DFT results

α-cristobalite SiO2(101) with 4.9 single silanols per nm², band of the rock of NH2 bonded to Hf (mixed with the Hf-N stretch of NH2 bonded to Hf; 2 modes per cell) at the reacting site after the step O-HfBr3* + NH3 → O-HfBr2(NH2)* + HBr (earlier: HfBr4 binds at O-H and loses Br as HBr), 1.6 nm² cell / PBEsol (remark: such values missed their lab check in r2SCAN+rVV10; another conformer than in r2SCAN+rVV10; the product may have lower forms; less sure, as it couples to atoms that were held) / intensity-weighted centroid of the harmonic frequencies 588 1/cm